Computed values

SrCoRuGe₂ in I4̄m2, Ir at the Co position (IrCo), 1 in 5 by GGA-PBEsol → ΔE_sub -0.6 eV
SnTiO3 in P-1, Ga substituting for Sn, 1 in 6 by GGA-PBEsol (remark: doubtful: it relaxed to a cell whose proportions differ from the given one's by over 8%) → net spin magnetization integrated over the cell 1 μB, largest on-site spin moment 0.159 μB
Ti₃Mo₂C₅ in C2/m by PET-OMAD-S (machine-learned potential) → E_f -0.6 eV/atom
Ba₃SnO in Imma by SOGGA (remark: doubtful: it includes the strain energy of another functional's geometry) → E_f -1.5 eV/atom
BiInMn₂O₆ in R3, Fe at the Mn position (FeMn) (site 1 of 2), 1 in 8 by r²SCAN+rVV10 (remark: doubtful: it includes the strain energy of another functional's geometry) → ΔE_sub 1.6 eV
Ba₂PbCaSe₃S in P1 by PET-MAD-S 1.6 (machine-learned potential) → bulk modulus K 46 GPa
12H-CdI2 in P-3m1, sheet, 1 layer by rev-vdW-DF2 → ionization potential (IP) 6.4 eV
Ta2V3W in R-3m, neutral Ta-on-W antisite, 24-atom cell by r²SCAN → average outward relaxation of the first-neighbor shell around the defect 0.023 Å, largest host-atom relaxation distance 0.024 Å
α-UH₂O₄, Pu at the U position (PuU), 1 in 8 by HSE06 (remark: doubtful) → computed widest gap in the density of states around E_F 2.853 eV
HfZr₂S₂Te₃Se in Cm by HSE06+D3(BJ) → computed E_g 0.0 eV
Pb2O3, (001) film, about 9 Å thick, with Si for the outermost Pb by GGA-PBEsol → E_vac − E_CBM 5.5 eV
RuI₃ (ruthenium(III) iodide), Co at the Ru position (CoRu) in a sheet, 1 in 8 by GGA-PBEsol → a-axis length 6.762 Å, thickness between the outermost atoms 3.042 Å, doped-site bond distance d_avg, averaged over the 6 nearest neighbours 2.557 Å, change in the in-plane area per atom -0.711 %
RuPtZnAl (110) in F4̄3m, 17.0 Å film by r²SCAN → work function Φ 4.9 eV
SrNi2Ge in P63/mmc, neutral Sr vacancy, 32-atom cell by GGA-PBEsol → mean density of states in a window of roughly ±0.4 eV centred on E_F 0.625 states/eV per atom
CaMg₃O₄ in Pmmm by HSE06 → computed widest gap in the density of states around E_F 5.752 eV, computed highest occupied to lowest unoccupied eigenvalue gap 5.752 eV
TiSi3C4 in Cm by optB88-vdW → computed E_g 1.8 eV